When MgCr2V2S8 (Imm2) is calculated with DFT-r2SCAN, the DOS effective mass md* of the conduction band is 4.7 m_0, the 300 K effective density of conduction-band states NC is 2.6e+20 cm⁻³, the energy difference from the first conduction band to the next with the same spin is 0.00 eV, the energy offset to the CBM of the other spin channel is 0.38 eV, the hole effective mass is 3.7 m_0 and the hole DOS effective mass is 2.7 m_0.
We ran r2SCAN+rVV10 on NaLiCaBr₄ (No. 74) and found that its DOS effective mass md* of the conduction band is 0.67 m_0, its 300 K effective density of conduction-band states NC is 1.4e+19 cm⁻³, its energy separation between the two lowest conduction bands is 0.09 eV, its hole effective mass is 1.8 m_0, its hole DOS effective mass is 3.5 m_0 and its NV (300 K) is 1.6e+20 cm⁻³.